Simulation summary

## alpha-quartz SiO2 [P3221], Al on Si's site next to interstitial Cu, charge +1, C1 symmetry, local vibrational mode: the 2nd highest of 2, mostly of atoms other than the defect's Al, in a phonon gap
RPBE at r2SCAN's lattice results
remark: its lab check passed, but had no case like this; may lie within the host's longitudinal optical band
ν_harm: 868 cm^-1

## Pt [Fm-3m], step along [010] on the (100) surface, unreconstructed, one layer high, from the vicinal (701) surface with terraces 13.7 Å wide
DFT-PBEsol results
remark: the same calculation in r2SCAN+rVV10 missed its lab check
E_step per period along the step: 245 meV
E_step per unit length: 62.5 meV/Å

## ZrSi2 [Cmcm], self-supporting film (orientation (001), thickness 1.83 nm), 10 atomic layers, 300 K, current along [1-10]
DFT-r2SCAN results
remark: not checked against measurements
Sharvin conductance per width GSh/W at a Fermi-level offset of -0.2 eV: 6.15 G₀/nm
Sharvin conductance per width GSh/W at a Fermi-level offset of -0.1 eV: 5.67 G₀/nm
Sharvin conductance per width GSh/W at a Fermi-level offset of +0.1 eV: 2.71 G₀/nm
Sharvin conductance per width GSh/W at a Fermi-level offset of +0.2 eV: 1.83 G₀/nm

## zircon-type HfSiO4, vacancy-mediated carbon diffusion on the oxygen sublattice, path: the lowest for long-range travel along one line, charge -2
DFT-HSE06 results
remark: a rival form or path lies close; not checked against measurements
lowest eigenvalue of the saddle-point elastic dipole tensor relative to the orientation-averaged ground state (positive for lattice expansion): 5.8 eV
intermediate principal value of the saddle-point elastic dipole tensor relative to the orientation-averaged ground state (positive = expansive): 9.7 eV
largest principal value of the saddle-point elastic dipole tensor relative to the orientationally averaged ground-state dipole tensor (positive for lattice expansion): 20.0 eV

## H-covered InN(000-1) surface, reaction Ga(CH3)3(g) + H* → Ga(CH3)2* + CH4(g) (exchange with a surface group; the molecule's C atom bonds to the surface group's H atom, and the rest of the molecule stays on the surface) at a surface N atom, H on three top atoms in four, 1.30 nm² cell
r2SCAN+rVV10 results
remark: not checked against measurements
Ea (relative to the adsorbed state): 1.59 eV
ΔE‡ measured from the infinitely separated reactants: -0.28 eV
reverse barrier height with respect to the products in their adsorbed state: 0.74 eV

## amorphous mixed oxide of indium, gallium and zinc in the atomic proportions 1:1:2, O atom (bonded to 3 In and 1 Zn; 3.89 Å from the defect) at an O vacancy holding one H (charge -1; as H on metal; the missing O was bonded to 1 In, 1 Ga and 1 Zn; nearest metals Ga at 1.7 Å, In at 2.2 Å, Zn at 2.4 Å, Zn at 3.1 Å and Zn at 3.2 Å)
HSE06 on r2SCAN geometries results
remark: such values missed their lab check; a learned potential made the glass; it may ionize in a larger cell; metals trap two of the electrons, and in HSE06 such forms are almost never as stable as charge +1
¹⁷O quadrupolar coupling constant C_Q: 2.79 MHz

## ScAl [Pm-3m], copper substitutional on scandium
RPBE on r2SCAN geometries results
remark: not checked against measurements; may not be converged with the cell's size
heat of solution of copper (references: bulk Cu and bulk Sc): 0.68 eV

## AlN(0001) with 3/4 ML of F (1 ML = one per top-layer Al atom), surface F atom (bonded to Al; 0.3 Å below the adsorbate-free surface's top heavy atom) beside intact adsorbed CO, coverage 1.00 per nm²
PBEsol ΔSCF on r2SCAN+rVV10 geometries results
remark: its lab check passed, but had no case like this; the slab has an unscreened polarization field; the slab's own field lowers the top's lines by roughly 0.55 eV against the substrate's; a bond of the surface opens
BE(F 1s) relative to E_vac of the surface prior to adsorption (single-line experimental calibration): 691.07 eV

## breaking of the P–O linkage by the HF2⁻ ion in water for phosphosilicate glass modeled as the PO(OH)2-OPO(OH)2 cluster, 3 further explicit waters, etchant at 1 mol/L, associative path
ωB97M-V/SMD//B3LYP-D4 results
remark: this method missed its lab check
G(first intermediate, adduct) − G(separated reactants) at 25 °C: 9.9 kJ mol⁻¹

## (110) face of GaAs with no preadsorbed species, etch step *Ga + *AsH2 + HCl(g) → *Ga-Cl + AsH3(g) (HCl turning AsH2 into AsH3; once the site has reacted with 2 HCl), 1.35 nm² cell
r2SCAN+rVV10 results
remark: its k-points omit Γ, so the gap may be too wide
slab HOMO energy vs. vacuum before the reaction step: -5.97 eV
pre-reaction lowest unoccupied energy level of the slab with respect to vacuum: -4.27 eV
highest occupied eigenvalue of the reacted slab, referenced to the vacuum level, with no gas-phase products present: -6.31 eV

## Nb2O5 with an amorphous structure, reaction Nb-O + H2 → Nb-H + H-O of one molecule with one Nb-O bond, at one 2 Å bond picked as typical, with the attacked Nb bonded to 6 O, and the leaving O to 2 Nb at an angle of 163° to the bond
rev-vdW-DF2 on r2SCAN+rVV10 geometries results
remark: the same calculation in r2SCAN+rVV10 missed its lab check on reaction energies; a learned potential made the glass; other bonds change too; the search is unsure in glasses with a metal; reducing the cations instead may be far more favourable; the attacked bond doesn't fully break
energy of the product minus that of the free molecule plus the empty glass: 1.19 eV

## O-covered Mo(110) (0.50 ML, threefold sites, 2×1), surface Mo atom (bonded to O and 10 Mo, and to O of the adsorbate; 1.1 Å below the adsorbate-free surface's top heavy atom) beside reacted 2,2,6,6-tetramethyl-3,5-heptanedione (enol) (split into C11H19O2 (on Mo) and H (on O)), coverage 0.55 per nm²
r2SCAN on r2SCAN+rVV10 geometries results
remark: other products may be lower
initial-state Bader charge of Mo (no core hole): 0.51 e
atoms-in-molecules (AIM) charge on Mo with the core vacancy present and its charge counted: 0.07 e

## MoP [P-6m2], indium substitutional on phosphorus, rich limits set by the pure elements or spontaneous vacancies, ignoring other compounds
DFT-r2SCAN results
remark: not checked against measurements
In impurity formation energy in the Mo-rich limit, referenced to bulk In: 2.16 eV
In impurity formation energy in the P-rich limit, referenced to bulk In: 3.57 eV

## OsSi [Pm-3m], free-standing 3.09 nm thick (100) film, 21 atomic layers, both faces Si-terminated
DFT-r2SCAN results
remark: magnetic here, unlike the bulk, perhaps spuriously; functionals differ widely on its moments; another spin state competes
largest atomic moment, m_max: 0.14 μ_B
lowest site magnetic moment (largest moment taken as positive): -0.14 μ_B
signed sum of atomic magnetic moments in the 21-atom cell: 0.00 μ_B

## monoclinic HfO2 [P2_1/c], technetium substitutional on hafnium, charge +1, spin 1, about C1 symmetry, nucleus: O with 1 Tc at 2.08 Å and 3 Hf at 2.19 to 2.29 Å, 2.08 Å from the atom with the most spin
PBEsol on HSE06 geometries results
isotropic ¹⁷O HFCC: -1.35 MHz
A_dip(¹⁷O) (A∥ = A_iso + 2A_dip): 3.08 MHz
quadrupolar coupling constant χ of oxygen-17: -3.52 MHz
∫(ρ↑ − ρ↓) dV over the atom's Voronoi cell: 0.065 electrons

## solid Bi(C9H18NSe2)3 (C9H18NSe2 has SMILES CCCCN(CCCC)C(=[Se])[Se-]), molecular crystal, space group P-1, 4 formula units per primitive cell, an ordered model of a disordered crystal
PBE0-D4//rev-vdW-DF2 results
remark: the same calculation in rev-vdW-DF2 missed its lab check on differences between like compounds
sublimation energy excluding zero-point and thermal contributions: 251.3 kJ mol⁻¹
molar enthalpy of sublimation at T = 298 K, taken as the electronic sublimation energy minus 2RT: 246.4 kJ mol⁻¹
change in D4 dispersion energy on sublimation (static, gas minus crystal): 271.5 kJ mol⁻¹